Calculated properties

Compound  Symmetry  Case  Method  Remark  Result
gaseous Ir(EtCp)(cod)  -  name: (1,5-cyclooctadiene)(ethylcyclopentadienyl)iridium  G0W0@ωB97X-D3(BJ)//ωB97X-D3(BJ)  not checked against measurements  binding energy of the occupied level numbered 25 from the HOMO, degenerate sets counted once 20.9 eV; binding energy of the occupied level numbered 26 from the HOMO, degenerate sets counted once 21.6 eV; binding energy of the occupied level numbered 27 from the HOMO, degenerate sets counted once 22.4 eV; binding energy of the occupied level numbered 28 from the HOMO, degenerate sets counted once 23.7 eV; binding energy of the occupied level numbered 29 from the HOMO, degenerate sets counted once 24.7 eV; binding energy of the occupied level numbered 30 from the HOMO, degenerate sets counted once 25.4 eV
amorphous gallium zinc oxide with an atomic Ga:Zn ratio of 5:1  -  O atom (bonded to 3 Ga at 1.81 to 1.96 Å), quenched sample no. 6, free of defects  LAK on r2SCAN geometries  such values missed their lab check; a learned potential made the glass  ¹⁷O NMR quadrupolar coupling parameter C_Q 4.20 MHz
alpha-quartz silicon(IV) oxide  -  complex formed by C incorporated on the Si sublattice and H in an interstitial position (C_Si–H_i), N↑ − N↓ equivalent to 0 μB at q = +1 and 1 μB at q = 0, higher-lying local minimum at q = +1  DD-r2SCAN  it has rearranged away from the named sites; one charge is never the lowest (negative U); such values missed their lab check  vertical optical emission energy, conduction band to defect, charge +1 before capture 1.86 eV; vertical absorption energy for exciting an electron from the defect at charge 0 to the conduction band 7.04 eV; vertical emission energy for radiative hole capture at charge state 0 3.54 eV; vertical hole photoionization energy of the defect in charge state +1 8.72 eV
the gas-phase addition MoOCl3 + HI → Mo(OH)Cl3I  -  -  ωB97M-V//ωB97X-D3(BJ)  not checked against measurements  activation enthalpy at 298 K relative to the separated reactants on the doublet surface 57.6 kJ mol⁻¹
reaction Ti(CH3)2Cp2(g) + 2 SiH3CH3(g) → TiSi2(s) + 14/3 CH3CCH(g) + 14/3 H2(g)  -  -  rev-vdW-DF2  this method missed its lab check, putting depositions too far uphill  ΔEel for the reaction 8.54 eV; Gibbs reaction energy at 200 °C, all gases at 1 bar each 3.48 eV; Gibbs reaction energy at 300 °C, all gases at 1 bar each 2.56 eV; Gibbs reaction energy at 400 °C, all gases at 1 bar each 1.65 eV
the reaction AlF2* → AlF* + F* on Al-terminated Ni2Al3(10-11)  -  -  rev-vdW-DF2  this method puts whole depositions too far uphill  energy of reaction with all species adsorbed separately -0.25 eV
a-InGaZnO (In:Ga:Zn = 3:2:1)  -  12 non-hydroxyl O atoms (those within 4 Å of the defect) at interstitial H (charge +1; as a hydroxyl; nearest metals Ga at 2.5 Å, In at 2.6 Å, Ga at 2.6 Å, In at 2.7 Å and In at 2.8 Å)  r²SCAN  not checked against measurements; a learned potential made the glass; without the cell's charged background, about 0.2 eV higher per unit of positive charge  initial-state contribution to the mean oxygen 1s binding-energy shift from the same atoms in the absence of the defect 0.03 eV
Nb4N3  I4/mmm  added Ta atom, Nb-site kick-out, with the displaced Nb kept in the cell  r²SCAN  -  Ta Bader charge 1.34 e; local magnetic moment on Ta 0 Bohr magnetons; V_rel 20.2 Å3; shortest tantalum-nitrogen distance 2.12 Å
reaction Si3H8* + Br* → SiH3SiH2SiH2* + HBr* on Mo/Si-terminated tetragonal MoSi2(110)  -  -  RPBE//rev-vdW-DF2  not checked against measurements; an adsorbate has partly split; a bond is so stretched that an adsorbate may be little more than its pieces  energy of reaction with all species adsorbed separately 1.12 eV
P-3m1 hexagonal La2O3 (0001) film, free-standing, 4 cation layers  -  indexed on a 3.9 × 3.9 × 6.1 Å cell, 2×2 supercell, 1 × (3 O replaced by 2 N) on each face per 53 Å² cell  r2SCAN+rVV10  not checked against measurements  average net cation charge from Bader analysis in cation layer 1 from the surface, mean of both surfaces 1.94 e; average net cation charge from Bader analysis in cation layer 2 from the surface, mean of both surfaces 2.04 e
F-covered bixbyite Y2O3(111) with 3.1 F atoms per nm²  -  reaction Y(NMe2)3* → Y vacancy + Y(NMe2)3(g) at a top Y atom (originally bonded to 3 O and 3 F), simulation cell with a 1.94 nm² cross-section parallel to the surface  rev-vdW-DF2//r2SCAN+rVV10  not checked against measurements; a state may be metastable  energy change on desorption of the etch product 5.69 eV
the reaction Rh(C2H4)2(acac)* → Rh(CH3C(O)CHC(CH2)O)(C2H4)2* + H* on Rh(211) precovered with 7.3 CO per nm²  -  1.78 nm² cell, acac: acetylacetonate  RPBE//rev-vdW-DF2  the reactant is unbound in this method, so this means little  forward activation barrier from the adsorbed reactant 2.09 eV
wurtzite AlN  P63mc  C on N's site next to O on N's site, charge +1, spin 1/2, about C1 symmetry, nucleus: Al with 2 N at 1.86 to 1.87 Å, 1 C at 1.91 Å and 1 O at 1.96 Å, 1.91 Å from the atom with the most spin  HSE06  the isotropic part lacks core polarization  isotropic hyperfine parameter a for ²⁷Al -33.0 MHz; axial part b of the aluminum-27 hyperfine interaction (A∥ = A_iso + 2b) 0.71 MHz
InGaZnO4 (R3m) with As on 11.1% of the Zn sites (1.4×10²¹ cm⁻³)  -  crystal with Ga and Zn in separate layers, periodic array of neutral dopants, at the undoped r2SCAN lattice, site symmetry 1, no spin-orbit coupling  HSE06 on r2SCAN geometries  not checked against measurements; another form is close in energy, and other methods may prefer it  electron Fermi energy (EF − Ec) from the unperturbed host band structure at the same carrier concentration 1.329 eV; electronic density of states at EF from the undoped band structure, rigidly filled with the same number of conduction electrons 2e+21 per eV per cm³
single Cl atom inserted into amorphous Ta75Si25  -  in one cell, at the highest saddle of the easiest endless path, with nearby atoms Ta 2.31, Si 2.52, Ta 2.54, Ta 2.68, Ta 2.71 Å away, without zero-point energy  r²SCAN  not checked against measurements; a most stable site has a host atom moved to another place, and a lower one may have been missed; for H in metallic glasses such barriers are mostly above the measured ones; a learned potential made the glass  energy barrier to diffusion E_diff 2.40 eV
(CH3)3CNH2 adsorbate on Ru(0001) with a preadsorbed chd density of 1.9 nm⁻²  -  1.59 nm² cell, chd: 1,3-cyclohexadiene  r2SCAN+rVV10//rev-vdW-DF2  the same calculation in rev-vdW-DF2 missed its lab check on clean surfaces; the clean surface's cell may differ in width  ΔΔE_ads vs. clean surface (positive = weaker binding) 0.42 eV
In-substituted ZnSe (F-43m, Zn-site dopant fraction 6.25%, dopant concentration 1.4×10²¹ cm⁻³)  -  neutral dopants in a periodic supercell, undoped r2SCAN lattice parameters, without SOC  LAK on r2SCAN geometries  not checked against measurements; its carriers are neither clearly free nor bound  mean energy of the majority-spin In s level in the conduction band (above the valence band edge) 2.33 eV; bottom of the majority-spin In s level in the conduction band (above the valence band edge) 2.01 eV; top of the majority-spin In s level in the conduction band (above the valence band edge) 2.40 eV; filling of the majority-spin In s level in the conduction band 97 %; share on In of the majority-spin In s level in the conduction band 39 %
4H-carborundum  P63mc  complex formed by C on the Si site and Ti incorporated on the Si sublattice (C_Si–Ti_Si), 4H polytype, charge -1, spin 1/2, on the quasi-cubic site of Si and the quasi-cubic site of Si, about C1 symmetry, nucleus: Si with 4 C at 1.83 to 1.90 Å, 3.16 Å from the atom with the most spin  HSE06  -  Voronoi spin population of the atom 0.011 electrons; net s-electron spin within the atom's projector augmented-wave sphere 0.004 electrons; atomic p spin population ρp (PAW sphere) 0.006 electrons
GeH(GeH3)(OH)-GeH3 as a germanium cluster model, Ge-Ge bond oxidized by H2O2(aq) with NH3(aq)  -  +3 explicit H2O, [preassociated etchant] = 1 M, one-step oxidation  ωB97M-V/SMD//B3LYP-D4  this method missed its lab check  electronic energy of the entrance-channel complex relative to the separated-reactant asymptote -38.9 kJ mol⁻¹; electronic energy of the transition state relative to the separated reactants (2 Ge-O bonds form, Ge-Ge breaks, O-O breaks and H transfer) 48.1 kJ/mol; E_elec(PC) rel. to isolated reactants -411.0 kJ mol⁻¹
aqueous conversion of [Bi(C2H4NO2)2(H2O)3]⁺ (roughly pentagonal bipyramidal, singlet, ligand bound by 2 amine N and 2 carboxyl O) to [Bi(C2H4NO2)2(H2O)2]⁺ (octahedral, singlet, ligand bound by 2 amine N and 2 carboxyl O)  -  balanced by liquid water; ligand, in any protonation state: glycinate  LC-ωPBE-D3(BJ)/SMD//B3LYP-D4 with no outer waters  not checked against measurements  standard free energy change ΔG° at 25 °C -7.6 kJ mol⁻¹
gaseous MgCp(NEt2)  -  name: (cyclopentadienyl)(diethylamido)magnesium  G0W0@ωB97X-D3(BJ)//ωB97X-D3(BJ)  not checked against measurements  binding energy of the occupied level numbered 14 from the HOMO, degenerate sets counted once 15.6 eV; binding energy of the occupied level numbered 15 from the HOMO, degenerate sets counted once 17.5 eV; binding energy of the occupied level numbered 16 from the HOMO, degenerate sets counted once 18.0 eV; binding energy of the occupied level numbered 17 from the HOMO, degenerate sets counted once 18.7 eV; binding energy of the occupied level numbered 18 from the HOMO, degenerate sets counted once 19.8 eV; binding energy of the occupied level numbered 19 from the HOMO, degenerate sets counted once 22.5 eV
HfZrO4 (hafnium zirconate)  Pc  complex formed by C incorporated on the O sublattice and Ti incorporated on the Hf sublattice (C_O–Ti_Hf), polar orthorhombic phase, Hf and Zr in alternate (001) planes, charge +2, on the O site with 2 Hf at 2.04 to 2.13 Å and 1 Zr at 2.17 Å, atom: O with 1 C at 1.46 Å, 1 Ti at 2.03 Å, 1 Zr at 2.35 Å and 1 Hf at 2.64 Å, 1.5 Å from the defect  r2SCAN ΔSCF  such values missed their lab check  O 1s core-level shift relative to the same site in the perfect crystal 1.76 eV; O 1s XPS chemical shift vs. the mean of all oxygen sites in the defect-free crystal 1.54 eV; initial-state component of the oxygen 1s XPS chemical shift, referenced to the same crystallographic site in the defect-free host 1.84 eV; final-state contribution to the O 1s core-level shift relative to the same site in the perfect crystal -0.08 eV
antipolar Pbca phase of ZrO2 with Sc substituted on 12.5% of the cation sites and 3.12% of the O sites vacant for charge compensation  -  polar-phase (001) in-plane lattice, ε∥ = +2%, this phase in its lowest-energy epitaxial orientation, single quasirandom Zr28Sc4O62 supercell  r²SCAN  not checked against measurements  shortest cell edge in the pseudocubic setting 4.989 Å; pseudocubic lattice parameter bpc, with apc ≤ bpc ≤ cpc 5.175 Å; longest pseudocubic lattice parameter 5.356 Å
wurtzite AlN with Be on 4.17% of the cation sites and Si on 4.17% of the cation sites  -  stress-free, one quasi-random Al44Be2Si2N48 cell, uniform polarization reversal through the layered hexagonal structure  PBEsol  the same calculation in r2SCAN+rVV10 missed its lab check; real films switch at far lower fields  ideal coercive field from the steepest point of the switching energy profile, forward 28.4 MV/cm; theoretical intrinsic coercivity from the steepest slope of the polarization-reversal path, backward 28.8 MV/cm